* MAX-phase Nb<sub>2</sub>GaC, reaction: uptake_O2: the RPA on a reaction (on r2SCAN's orbitals) exothermicity of O<sub>2</sub> uptake (RPA) 7.23 eV per molecule